Calculated properties

We ran rVV10 on epsilon-MoO₃ and found that its shortest distance between molybdenum and a neighbouring atom is 1.692 angstrom.
When 1T'-MoTe₂ is calculated with rev-vdW-DF2, the shortest distance between molybdenum and a neighbouring atom is 2.713 angstrom.
We ran GGA-PBE on LiMoP₂O₈ (P2₁/c, No. 14) and found that its shortest distance between molybdenum and a neighbouring atom is 1.889 angstrom.